Simulation summary

BaZn2AlSn in I4mm / r2SCAN meta-GGA (remark: metallic, and in good metals electrons carry most of the heat) / electronic part of the thermal conductivity at room temperature derived from the electrical resistivity via the W–F law 27 W/(m·K) / K/μ 1.88 / longitudinal sound velocity 3.90 km/s / transverse elastic wave velocity v_t 2.17 km/s / mean sound speed 2.42 km/s / Debye temp. 249 K / minimum phonon thermal conductivity 0.55 W/(m·K)
cubic ScCuZnIn in No. 216 / r2SCAN meta-GGA / compression modulus 96 GPa
monoclinic ReO2 / HSE06 hybrid DFT / size of the largest magnetic moment inside any rhenium atomic sphere 0.92 Bohr magnetons
La2Rh3Bi5 in Cmc21 / r2SCAN+rVV10 / La 5d contribution to N(E_F) in states per eV per La atom 0.29 / La 4f contribution to N(E_F) in states per eV per La atom 0.073 / Rh 4d contribution to N(E_F) in states per eV per Rh atom 0.42 / Bi 6s contribution to N(E_F) in states per eV per Bi atom 0.058 / Bi 6p contribution to N(E_F) in states per eV per Bi atom 0.28
monoclinic C13H13F3O3S in No. 9 / HSE06 hybrid DFT / theoretical VBM–CBM gap 4.89 eV
BaMgZnGa in R3m / r2SCAN meta-GGA / optical reflectivity R at 450 nm 53 % / optical reflectivity R at 550 nm 49 % / optical reflectivity R at 633 nm 55 % / optical reflectivity R at 650 nm 55 %
BaBiZnF7 in P21/c / r2SCAN meta-GGA / effective mass of electrons 2.40 m_0
triclinic C10H11AuIN3 in No. 2 / r2SCAN+rVV10 shifted to the HSE06 gap / principal refractive index at 589 nm (17° from b) 1.88 / index of refraction at 589 nm along a principal axis tilted 25° from a 2.01 / n (λ = 589 nm, E at 12° to c) 2.03
Nb6MoCr in I4/mmm / r2SCAN meta-GGA / CIELAB lightness L* 81 / CIE 1976 a* coordinate 0.00 / b* 1 / chroma in the CIE L*a*b* colour space 1
AgMnTe3 in R-3 / r2SCAN+rVV10 / theoretical VBM–CBM gap 0.00 eV
tetragonal Y2RuPd in No. 123 / r2SCAN meta-GGA / single-crystal elastic constant C11 197 GPa / single-crystal elastic constant C12 50.1 GPa / single-crystal elastic constant C13 76.8 GPa / single-crystal elastic constant C33 161 GPa / single-crystal elastic constant C44 38.5 GPa / single-crystal elastic constant C66 39.0 GPa
tetragonal La2Ag2O2TeS in No. 99 / r2SCAN shifted to the HSE06 gap / theoretical absorption threshold measured from the band-gap energy 0.11 eV / absorption threshold for vertical transitions at α = 10 μm⁻¹ 3.46 eV / absorption coefficient at 589 nm from direct transitions 1.1 per μm / η_max of an ideal 0.5 μm thick solar cell (direct transitions only) 19.2 %
tetragonal HfRhAu in No. 129 / r2SCAN meta-GGA / ratio of absorption cross-section to particle volume for a small sphere suspended in water at wavelengths of 400 to 700 nm 9.7 μm²/μm³ / ratio of absorption cross-section to particle volume for a small sphere suspended in water at wavelengths of 700 to 1350 nm 8.1 μm²/μm³
Rb2SmPuTe4 in P2/m / HSE06 hybrid DFT (remark: 4f levels left out) / theoretical direct gap E_g^dir 1.92 eV
orthorhombic La3EuO4Cl4 in No. 25 / r2SCAN meta-GGA / electron density-of-states effective mass 6.2 m_0 / CB effective density of states at room temperature 3.9e+20 cm^-3 / energy difference from the first conduction band to the next with the same spin 4.00 eV / separation between E_c↑ and E_c↓ 3.76 eV / effective mass of holes 5.3 m_0 / density-of-states mass m_d* for holes 2.7 m_0
monoclinic Sr2TiS8O28 in No. 14 / r2SCAN meta-GGA / Ti 3d orbital occupancy per atom 2.0 / occupied Ti 3d band centre relative to the VBM -4.84 eV / S 3p orbital occupancy per atom 1.3 / occupied S 3p band centre relative to the VBM -6.71 eV / O 2p orbital occupancy per atom 4.8 / occupied O 2p band centre relative to the VBM -3.34 eV
orthorhombic ScTaCo2Sb2 in No. 31 / r2SCAN meta-GGA / shear modulus 88.1 GPa / Young modulus 220 GPa / Poisson ratio 0.25 / mass per unit volume 9.15 g/cc / modulus of hydrostatic compression 146 GPa / A^U 0.09
monoclinic Fe2InCl8 in No. 8 / HSE06 hybrid DFT / size of the largest magnetic moment inside any iron atomic sphere 3.89 Bohr magnetons / size of the largest magnetic moment inside any chlorine atomic sphere 0.22 Bohr magnetons
hexagonal RhPtZn3Sn2 in No. 194 / r2SCAN meta-GGA / E_f -0.42 eV per atom
tetragonal Ca2AgAu3Al4 in No. 115 / r2SCAN meta-GGA / E_f -0.60 eV per atom
tetragonal RaPb2AtF5 in No. 129 / r2SCAN meta-GGA / Pb 6s orbital occupancy per atom 1.9 / occupied Pb 6s band centre relative to the VBM -6.22 eV / Pb 6p orbital occupancy per atom 0.9 / occupied Pb 6p band centre relative to the VBM -3.81 eV / At 6p orbital occupancy per atom 5.4 / occupied At 6p band centre relative to the VBM -0.95 eV
monoclinic Zr2Ta3Ga4 in No. 14 / r2SCAN meta-GGA / Fermi-level density of states g(E_F) in the presence of SOC 0.50 per eV per atom
BaLaSe2 in P63/mmc / HSE06 hybrid DFT / theoretical VBM–CBM gap 0.00 eV
monoclinic Nb5W5Mo2 in No. 12 / r2SCAN meta-GGA / single-crystal elastic constant C44 130 GPa / single-crystal elastic constant C55 76.9 GPa / single-crystal elastic constant C66 78.9 GPa / single-crystal elastic constant C15 -0.4 GPa / single-crystal elastic constant C25 4.0 GPa / single-crystal elastic constant C35 -6.1 GPa